Computed values

r²SCAN predicts that an O atom (bonded to 1 In, 1 Ga and 2 Zn; to 1 In, 1 Ga and 1 Zn without the defect; 2.80 Å from the defect) at interstitial H (charge -1; as a hydroxyl; nearest metals Ga at 2.4 Å, Ga at 2.6 Å, Zn at 2.9 Å, In at 2.9 Å and Zn at 3.0 Å) in amorphous form of InGaZnO$_{4}$ (remark: such values missed their lab check; a learned potential made the glass; it may ionize in a larger cell; metals trap two of the electrons, and in HSE06 such forms are almost never as stable as charge +1; includes a lasting rearrangement of the glass) has a quadrupole coupling C_Q of ¹⁷O of 2.59 MHz and a field-gradient asymmetry η of 0.51.